DFT results

Q: What does LAK with a full core hole on r²SCAN geometries give for an O atom (neighbours Ga at 1.83 Å (which has 4 O), In at 2.05 Å (5 O), In at 2.18 Å (6 O)) in amorphous InGaZnO4 of low density (5.24 g/cm³) (defect-free, quenched sample 4, 1 eV broadening, energy scale calibrated to ZnO's measured peak) (remark: such values missed their lab check; a learned potential made the glass)?
A: The onset of the O K-edge absorption (where the cross-section reaches 0.25 Mb) is 531.96 eV, the centroid of the O K-edge absorption (over 528 to 548 eV) is 538.10 eV, the peak energy of the O K-edge absorption (1st of 3 peaks) is 535.0 eV, the peak energy of the O K-edge absorption (2nd of 3 peaks) is 538.5 eV and the peak energy of the O K-edge absorption (3rd of 3 peaks) is 544.6 eV.